DFT results

Formula & Space group & System & Theory & Remark & Electron band mass [m0] & measured \\
\hline
CsI6Pb2Rb & P4/mmm & - & GGA-PBEsol & - & 0.15 & - \\
Cs2I3Na & P-3m1 & - & RPBE+D3 & - & 0.37 & - \\
monoclinic ZrO2 & P21/c & +2% uniaxial strain along [001] & LDA & - & 1.58 & - \\
Nb2O9Pb3Sn & Cm & - & GGA-PBEsol & - & 0.96 & - \\
S5Se3Sn4 & Pm & - & GGA-PBE & doubtful & 0.33 & - \\
GaInO3 & R3c & -3% biaxial strain parallel to (11-20) & GLLB-SC & - & 0.24 & - \\
GaIn5P6 & P3m1 & - & GGA-PBEsol & - & 0.06 & - \\
MoS8W3 & - & sheet & GFN1-xTB (tight binding) & - & 0.46 & - \\
Mg6S7Zn & R-3m & - & PW91 & - & 0.39 & - \\
BiMn2VO7 & Cm & +2% biaxial strain in the (001) plane & LAK & - & 0.87 & - \\
Zr3Ge3N8 & R3 & - & GGA-PBE & - & 0.36 & - \\
Al3B5N8 & Pmm2 & under 6 GPa pressure & r²SCAN & doubtful & 0.66 & - \\
CdHgBe3Se5 & Imm2 & - & GGA-PBE & - & 0.14 & - \\
O6SnSr2Ti & P4/mmm & - & GGA-PBEsol & doubtful & 1.79 & - \\
O6PPbSb & P312 & - & mBJ & - & 0.47 & - \\
Cu2AlGaO4 & P-3m1 & - & LDA & - & 0.55 & - \\
27R-SiC & R3m & - & GGA-PBEsol & - & 0.39 & SiC (alpha, wurtzite, P63mc): electron mass 0.6 m_e (300 K) \\
O6Si2SnZn & C2/c & - & r²SCAN & doubtful & 1.17 & - \\
Al3As2P & P3m1 & - & GGA-PBE & - & 0.33 & - \\
GaAl3O6 & Cm & +2% uniaxial strain along [100] & WC & - & 0.34 & - \\
Ge4SSe2Te & Cm & - & rev-vdW-DF2 & - & 0.24 & - \\
As3Ga5Sb2 & Cm & under biaxial strain of -3.6% in the (001) plane, other dimensions fixed & GGA-PBEsol & doubtful & 0.04 & - \\
Al2AsSb & R3m & - & rSCAN & - & 0.12 & - \\
Ba3NbS9SrTa & P3m1 & - & GGA-PBEsol & - & 0.30 & - \\
BaF6Te & Fdd2 & under uniaxial strain of -2% in the [010] direction & optB88-vdW & - & 3.32 & - \\
Mg2O3Zn & P-3m1 & under uniaxial strain of +2% in the [0001] direction & GGA-PBE & - & 0.29 & - \\
B2NP & Pmm2 & at 0.5 GPa & rev-vdW-DF2 & - & 0.72 & - \\
galena (lead sulphide) & - & under uniaxial strain of +0.8% in the [001] direction & PW91 & - & 0.15 & unstrained PbS (Fm-3m): electron mass 0.1 m_e \\
TaVO5 & Pm & - & LDA & doubtful & 0.96 & - \\
antifluorite dirubidium telluride & - & - & rev-vdW-DF2 & - & 0.28 & - \\
lead zirconate titanate 50/50 & Pmm2 & - & LAK & doubtful & 1.28 & - \\
Ge5Si3 & R3m & uniaxially strained by +2.25% along [0001], zero transverse strain & GGA-PBEsol & - & 0.16 & - \\